Computed values

Q: What does Boltzmann transport at a constant relaxation time (r2SCAN's bands fitted to HSE06's, with spin-orbit coupling) give for Mg1 P2 Sn1 in #122 (temperature: 900, bands: hse06, doping: 20)?
A: The S (n-type, 10²⁰ cm⁻³, 900 K, constant τ) is -253 μV/K, the inertial (conductivity) effective mass at 900 K with 10²⁰ electrons/cm³ is 0.41 m₀, the n-type N_v*K* at 900 K and a carrier density of 10²⁰ cm⁻³ is 4.3, the doping-optimized n-type power factor at 900 K for a 10 fs scattering time is 104.9 μW/(cm K²), the maximum n-type power factor along the best axis at 900 K (τ = 10 fs) is 121.2 μW/(cm K²) and the peak σS² along the most favorable axis relative to σS² along the least favorable axis at equal n-type doping (900 K) is 1.6.